{"formula": "ZnCdSeTe", "sg": "R3m", "case": "+1.5% [1-100] uniaxial strain", "xc": "DFT-PBEsol", "calculated smallest direct gap [eV]": 0.590}
{"formula": "SiGe3O8", "sg": "C2", "case": "-1% [010] uniaxial strain", "xc": "DFT-PBE", "hole mass (harmonic mean over directions) [m_e]": 2.630}